crystal  space group  system  method  remark  result
trigonal Se  P3221  +0.8% equibiaxial strain in (10-10)  PBE+D3(BJ)  -  strain energy Es 0.463 meV atom⁻¹; average in-plane stress (σxx + σyy)/2 (tensile > 0) 0.545 GPa
Ag3Cu2Cl5  C2/m  -3% biaxial strain in the (010) plane, other dimensions held  SevenNet-l3i5 (machine-learned potential)  -  strain energy Es 4.777 meV atom⁻¹; average in-plane stress (σxx + σyy)/2 (tensile > 0) -1.207 GPa
monoclinic AgO  -  under biaxial strain of +1.6% in the (001) plane, other dimensions fixed  GGA-PBE  -  strain energy Es 2.247 meV atom⁻¹; average in-plane stress (σxx + σyy)/2 (tensile > 0) 1.834 GPa
ordered W0.5Mo0.5Te2  -  2D slab, biaxially strained in plane by -1.6%  PET-OMat-S (machine-learned potential)  -  strain energy Es 6.310 meV atom⁻¹; avg. in-plane σ2D (tension > 0) -1.752 N/m
rock salt TiN  Fm-3m  -2% equibiaxial strain in (110)  PET-MAD-S 1.6 (machine-learned potential)  -  strain energy Es 12.05 meV atom⁻¹; average in-plane stress (σxx + σyy)/2 (tensile > 0) -10.42 GPa
tetragonal In3SbP2  I-4m2  -1.5% equibiaxial strain in (110)  LDA+SOC  -  strain energy Es 3.100 meV atom⁻¹; average in-plane stress (σxx + σyy)/2 (tensile > 0) -1.222 GPa
orthorhombic ordered Hf0.5Zr0.5O2  Pmmn  +1.6% [100] uniaxial strain  GGA-PBEsol  -  strain energy Es 1.968 meV atom⁻¹; uniaxial stress (tension positive) 3.775 GPa
tetragonal Ti2ZrBa3O9  P4mm  uniaxial ε_[100] = +2.4%, ε⊥ = 0  rigid-ion Morse (force field)  doubtful  strain energy Es 6.325 meV atom⁻¹; uniaxial stress (tension positive) 5.955 GPa
monoclinic NbS2Cl2  C2/m  -1.2% [001] uniaxial strain  MACE-MPA-0+D3(BJ) (machine-learned potential)  -  strain energy Es 0.427 meV atom⁻¹; uniaxial stress (tension positive) -0.537 GPa
zinc blende CdSe  -  under biaxial strain of +2% in the (001) plane, other dimensions fixed  bond-order (force field)  -  strain energy Es 7.968 meV atom⁻¹; average in-plane stress (σxx + σyy)/2 (tensile > 0) 2.164 GPa
trigonal MnCdTe2  P-3m1  -3% [0001] uniaxial strain  MACE-MPA-0 (machine-learned potential)  -  strain energy Es 3.203 meV atom⁻¹; uniaxial stress (tension positive) -1.252 GPa
orthorhombic SnCa2O4  Pbam  under +3.6% shear between [100] and [010]  GGA-PBEsol  -  strain energy Es 3.739 meV atom⁻¹; shear stress component 2.549 GPa
rhombohedral MnP2FeO6  R3  under biaxial strain of -1.5% in the (0001) plane, other dimensions fixed  MACE-MPA-0 (machine-learned potential)  doubtful: it relaxed to a cell whose proportions differ from the given one's by over 8%  strain energy Es 1.797 meV atom⁻¹; average in-plane stress (σxx + σyy)/2 (tensile > 0) -0.876 GPa
hexagonal PbMgLi2  P63/mmc  -2.4% equibiaxial strain in (10-10)  SevenNet-0 (machine-learned potential)  -  strain energy Es 3.397 meV atom⁻¹; average in-plane stress (σxx + σyy)/2 (tensile > 0) -0.933 GPa
2H-GaP  -  -1.5% equibiaxial strain in (0001)  GFN1-xTB (tight binding)  -  strain energy Es 5.225 meV atom⁻¹; average in-plane stress (σxx + σyy)/2 (tensile > 0) -2.533 GPa
rhombohedral ordered AlP0.5Sb0.5  R3m  -2.4% equibiaxial strain in (11-20)  DFT-LDA  -  strain energy Es 12.33 meV atom⁻¹; average in-plane stress (σxx + σyy)/2 (tensile > 0) -3.425 GPa